* monoclinic Ta5Co [No. 12], (100) slab, film 9.6 angstroms in thickness: HSE06 calculated band gap E_g 0.00 eV
* trigonal Ca3Mg3Pd5AuGa6 [No. 157], middle dopant pair: r²SCAN (remark: doubtful) E(pair) − E(isolated defects) 0.069 eV
* InBi [Pmmn], (010) surface, 8.5 Å film: HISS+SOC D(E) averaged from about 0.2 eV below to about 0.2 eV above E_F 0.439 states/eV per atom
* Zr4BN2 [Cmcm], C substituting for N, 1 in 12: HSE06 D(E) averaged from about 0.4 eV below to about 0.4 eV above E_F 0.319 states/eV per atom
* monoclinic Hf3Rh2CuGaAl2 [No. 8], substitutional Zn impurity at the Al site (Zn_Al), substitution level 1/6: r²SCAN a 7.220 angstrom, unit-cell parameter b 12.43 angstrom, cell parameter along the c axis 3.293 angstrom, doped-site bond distance d_avg, averaged over the 4 nearest neighbours 2.577 angstrom, per-atom volume change ΔV/V_0 -0.296 %
* orthorhombic ordered Mg0.4Hg0.2Zn0.4Te [No. 44], (100) slab, film 8.9 angstroms in thickness: r2SCAN+rVV10 calculated minimum direct band gap 2.134 eV
* orthorhombic Ta2CoSi2 [No. 71]: PBEsol (remark: doubtful: it relaxed to a cell whose proportions differ from the given one's by over 8%) cell volume per atom 13.7 Å^3/atom
* orthorhombic PtAu4Ag [No. 36], (010) slab, film 7.4 angstroms in thickness: PBEsol (remark: doubtful: the cells may differ in a second way, such as a distortion that only some of them made, so their differences needn't come from the stated change) E_surf 1.16 J m⁻²
* sillimanite (Al2SiO5), substitutional Ni impurity at the Al site (Ni_Al) (6-fold site), substitution level 1/8: HISS calculated energy gap between occupied and unoccupied states 2.954 eV, total spin moment per cell 1 μ_B, largest local magnetic moment (spin contribution) 0.984 μ_B
* tetragonal BaCuAs [No. 109], (110) slab, film 4.7 angstroms in thickness: rev-vdW-DF2 EA 2.98 eV
* monoclinic SrIrZnO5 [No. 15], neutral vacancy on the O sublattice (V_O) (site 1 of 3), 32-atom host supercell, chemical potentials taken from the elemental phases: PBEsol (remark: doubtful) formation enthalpy 2.41 eV
* monoclinic FrK2Ag2AuBi2 [No. 12]: r²SCAN (remark: doubtful) hole effective mass (harmonic mean over directions) 0.427 m_e